DFT results

Calculations on BaMoSe3 (P6_3/mmc, #194) (at 3 gigapascals) with HSE06 yield a magnetization M of 0.32 Bohr magnetons per atom.